orthorhombic CrNi$_{3}$ in #47 (+1.5% biaxial (001) strain at constant perpendicular cell length) was studied in optB86b-vdW (remark: doubtful: the cells may be in different spin or electronic states, so their differences needn't come from the stated change), where its N(E) within ~0.2 eV of E$_{F}$ equals 1.357 states/eV per atom.
Within HSE06, Cu2FeSnS4 in Fmm2 is found to have a magnetic moment of 0.00 Bohr magnetons per atom.
monoclinic Nb$_{2}$SnSe$_{6}$ in #12 was studied in r2SCAN-L (remark: doubtful: it includes the strain energy of another functional's geometry), where its ΔE$_{f}$ equals -0.72 eV atom⁻¹.
tetragonal PtCdIn in #129 was studied in PBEsol (remark: without LO-TO splitting), where its ω$_{max}$(Γ) equals 171 cm-1.
cubic barium metatitanate (under an applied pressure of 16 GPa) was studied in B3LYP, where its calculated bandgap equals 3.73 eV. In the lab, BaTiO3 (Pm-3m) at ambient pressure shows a band gap of 3.41 eV (thermal gap from high-temperature equilibrium conductivity (above 600 C), conductivity minimum vs PO2).
tetragonal Y$_{2}$CuZn$_{4}$Ga$_{3}$ in #115 (-2% isotropic strain within the (100) plane) was studied in r2SCAN+SOC, where its strain energy equals 8.742 meV per atom and its avg. in-plane stress (+ = tension) equals -4.024 GPa.
hexagonal NiCo$_{6}$Ge in #187 (+0.75% isotropic strain within the (0001) plane) was studied in vdW-DF2, where its N(E) within ~0.2 eV of E$_{F}$ equals 1.304 states/eV per atom, its spin polarization ratio near the Fermi energy equals -71.84 %, its maximum atom-resolved spin moment equals 1.501 Bohr magnetons, its strain energy equals 1.266 meV per atom and its avg. in-plane stress (+ = tension) equals 2.156 GPa.
monoclinic NbW$_{2}$Te$_{6}$ in #8 was studied in r²SCAN, where its calculated bandgap equals 0.00 eV.
Within r²SCAN, rhombohedral Zn$_{3}$InAlSe$_{6}$ in #146 (-1.5% isotropic strain within the (0001) plane) is found to have a hole effective mass (harmonic mean over directions) of 0.662 m₀, a median ħω of optical transitions of 5.820 eV, a strain energy of 3.600 meV per atom and an avg. in-plane stress (+ = tension) of -1.531 GPa.
tetragonal AlPd$_{6}$Te in #123 (constrained to the ScPd$_{6}$Te lattice) was studied in PBEsol, where its elastic stiffness constant C$_{33}$ equals 184.0 GPa, its elastic stiffness constant C$_{44}$ equals 49.92 GPa, its Poisson's ratio (Voigt–Reuss–Hill average) equals 0.363, its polycrystalline longitudinal sound velocity equals 4.419 km s⁻¹, its polycrystalline transverse sound velocity equals 2.047 km s⁻¹ and its Θ$_{D}$ (elastic) equals 273.9 K.
tetragonal ScPt$_{2}$Ga in #123 was studied in rMS-RPBEl (remark: doubtful), where its ⟨v$_{F}$⟩ equals 7.119 10⁵ m/s.
orthorhombic FeIn$_{2}$ in #70 was studied in WC (remark: not the ground state), where its magnetic moment equals 0.60 Bohr magnetons per atom.
trigonal ZrTi$_{2}$Pt$_{3}$Si$_{3}$ in #156 (+2% isotropic strain within the (0001) plane) was studied in GLLB-SC, where its calculated minimum direct band gap equals 1.996 eV.
trigonal BaPb$_{2}$Te$_{3}$ in #164 was studied in LDA, where its electron effective mass m* equals 0.17 m₀.
Within HSE06, ZnH12TeO9 in R3 is found to have a calculated minimum direct band gap of 5.971 eV.
Within LDA, monoclinic La$_{4}$SnPbO$_{10}$ in #10 (+3% strain applied along the [010] axis) is found to have a calculated bandgap of 1.25 eV.